First-principles data

| Formula | Space group | System | Method | Calculated band gap [eV] |
|---|---|---|---|---|
| Lu2NiZnO6 | C2/m | - | HSE | 2.44 |
| HfZnCuLiS<sub>4</sub> | No. 16 | +2% uniaxial strain along [010], other dimensions held | r²SCAN | 1.57 |
| HfTiZr<sub>2</sub>O<sub>8</sub> (hafnium titanium zirconium oxide) | No. 5 | - | HSE06+D3(BJ) | 4.71 |
| tetrachlorosilane | No. 217 | - | QSGW | 10.03 |